crystal & system & theory & remark & energy required for desorption of the etch product [eV] \\
\hline
surface-fluorinated α-Al$_2$O$_3$(0001), 15.3 F nm⁻² & reaction Al(C2H5)* + 2 F* → Al vacancy + AlF2(C2H5)(g) at a top Al atom (originally bonded to 3 O and 3 F), 1.37 nm² cell & HSE06-D3(BJ)//r2SCAN+rVV10 & not checked against measurements & 3.30 \\
β-ZrF4(100) with one added ZrF4 unit & reaction Zr(CH3)3* + F* → ZrF(CH3)3(g) at the added Zr atom (originally bonded to 6 F), 1.54 nm² cell & ωB97M-V//r2SCAN+rVV10 & not checked against measurements & 1.72 \\
amorphous HfO$_2$ film surface carrying 6.7 fluorine atoms per nm² & reaction HfBr* + 3 F* → Hf vacancy + HfF3Br(g) at a top Hf atom (originally bonded to 5 F and 1 O), 1.19 nm² cell & rev-vdW-DF2//r2SCAN+rVV10 & not checked against measurements; one patch of a glass that a learned potential made; the surface is metastable, as it has a lower form & 3.43 \\
pristine bixbyite Y$_2$O$_3$(111) surface & reaction Y(HCOO)3* + 3 H* (on O) → Y vacancy holding 3 H + Y(HCOO)3(g) at a top Y atom (originally bonded to 5 O), 1.94 nm² cell & rev-vdW-DF2//r2SCAN+rVV10 & not checked against measurements; a state may be metastable & 5.35 \\
LaF3(0001) & reaction La(en)* + 3 F* → La vacancy + LaF3(en)(g) (en = ethylenediamine) at a top La atom (originally bonded to 9 F), 1.33 nm² cell & rev-vdW-DF2//r2SCAN+rVV10 & not checked against measurements & 5.31 \\
YF$_3$(010) surface & reaction Y(NMe2)2* + F* → Y vacancy + YF(NMe2)2(g) at a top Y atom (originally bonded to 8 F), 1.66 nm² cell & rev-vdW-DF2//r2SCAN+rVV10 & not checked against measurements; a state may be metastable & 5.42 \\
fluorinated wurtzite ZnO(10-10), with 11.9 F per nm² & reaction Zn(SCH3)* + F* → Zn vacancy + ZnF(SCH3)(g) at a top Zn atom (originally bonded to 4 F and 1 O), 1.34 nm² cell & rev-vdW-DF2//r2SCAN+rVV10 & not checked against measurements; the surface is metastable, as it has a lower form & 2.64 \\
β-ZrF4(100) with one added ZrF4 unit & reaction Zr(NH3)* + 4 F* → ZrF4(NH3)(g) at the added Zr atom (originally bonded to 6 F), 1.54 nm² cell & RPBE//r2SCAN+rVV10 & not checked against measurements & -0.24 \\
NiCl$_2$(10$\bar{1}$4) surface & reaction Ni(OCH3)2* → Ni vacancy + Ni(OCH3)2(g) at a top Ni atom (originally bonded to 5 Cl), 1.44 nm² cell & r2SCAN+rVV10 & not checked against measurements & 4.05 \\
amorphous HfF$_4$ model & reaction Hf(C2H5)3* + F* → Hf vacancy + HfF(C2H5)3(g) at a top Hf atom (originally bonded to 6 F), 1.39 nm² cell & r2SCAN+rVV10 & not checked against measurements; one site of one small amorphous model & 2.79 \\
fluorinated monoclinic ZrO2(-111), with 18.0 F per nm² & reaction Zr(NMe2)3* + F* → Zr vacancy + ZrF(NMe2)3(g) at a top Zr atom (originally bonded to already come out onto the surface, 6.4 Å from its site, and has 6 F), in a rebuilt form of the surface, 1.33 nm² cell & RPBE//r2SCAN+rVV10 & not checked against measurements; includes a rearrangement of the surface; the surface has many rebuilt forms, and lower ones may exist; the surface is metastable, as it has a lower form & 0.53 \\
α-AlF3(01-12) at its fivefold site & reaction Al(NH2)* + 2 F* → Al vacancy + AlF2(NH2)(g) at a top Al atom (originally bonded to 5 F), 1.92 nm² cell & r2SCAN+rVV10 & not checked against measurements & 6.06 \\
bare (111) facet of CuO & reaction Cu(acac)2* + 2 H* (on O) → Cu vacancy holding 2 H + Cu(acac)2(g) at a top Cu atom (originally bonded to 3 O), 1.39 nm² cell & RPBE//r2SCAN+rVV10 & not checked against measurements; a state may be metastable; another spin state is close in energy; crowded by its periodic images; its electronic state is in doubt; r2SCAN+rVV10 distorts this crystal's cell & -1.03 \\
fluorine-passivated β-Ga$_2$O$_3$(010) with 11.6 fluorine atoms per nm² & reaction Ga(OH)* + 2 F* → Ga vacancy + GaF2(OH)(g) at a top Ga atom (originally bonded to 3 F and 2 O), 1.37 nm² cell & HSE06-D3(BJ)//r2SCAN+rVV10 & not checked against measurements; the surface is metastable, as it has a lower form & 4.64 \\
GaF3(01-12) at its fivefold site & reaction GaI* + 2 F* → Ga vacancy + GaF2I(g) at a top Ga atom (originally bonded to 5 F), 2.01 nm² cell & ωB97M-V//r2SCAN+rVV10 & not checked against measurements; a state may be metastable & 4.27 \\
δ-ZnCl2(100) & reaction Zn(N2H4)2* + 2 Cl* → Zn vacancy + ZnCl2(N2H4)2(g) at a top Zn atom (originally bonded to 4 Cl), 1.82 nm² cell & HSE06-D3(BJ)//r2SCAN+rVV10 & not checked against measurements & 2.72 \\
LiF(100) surface & reaction Li(NMe2)* → Li vacancy + Li(NMe2)(g) at a top Li atom (originally bonded to 5 F), 1.18 nm² cell & HSE06-D3(BJ)//r2SCAN+rVV10 & not checked against measurements & 3.11 \\
MgCl2(10-14) & reaction Mg(NMe2)* + Cl* → Mg vacancy + MgCl(NMe2)(g) at a top Mg atom (originally bonded to 5 Cl), 1.56 nm² cell & ωB97M-V//r2SCAN+rVV10 & not checked against measurements & 3.92 \\
β-PbF$_2$(111) surface & reaction Pb(acac)* + F* → Pb vacancy + PbF(acac)(g) at a top Pb atom (originally bonded to 7 F), 1.35 nm² cell & r2SCAN+rVV10 & not checked against measurements; the vacancy's form may be peculiar to r2SCAN+rVV10 & 2.57 \\
rutile-structured SnO$_2$(110) after surface fluorination to 9.3 F/nm² & reaction Sn(acac)* + 3 F* → Sn vacancy + SnF3(acac)(g) at a top Sn atom (originally bonded to 5 O and 1 F), 1.29 nm² cell & rev-vdW-DF2//r2SCAN+rVV10 & not checked against measurements; sensitive to the slab's thickness & 4.16 \\
sixfold-coordinated site on ScF$_3$(100) & reaction Sc(CH3)* + 2 F* → Sc vacancy + ScF2(CH3)(g) at a top Sc atom (originally bonded to 6 F), 1.62 nm² cell & ωB97M-V//r2SCAN+rVV10 & not checked against measurements; includes a rearrangement of the surface; the vacancy's form may be peculiar to r2SCAN+rVV10 & 4.55 \\
CuCl$_2$(001) surface & reaction Cu(N2H4)* + 2 Cl* → Cu vacancy + CuCl2(N2H4)(g) at a top Cu atom (originally bonded to 4 Cl), 1.67 nm² cell & HSE06-D3(BJ)//r2SCAN+rVV10 & not checked against measurements; a lower magnetic state may exist; a state may be metastable; its electronic state is in doubt & 2.53 \\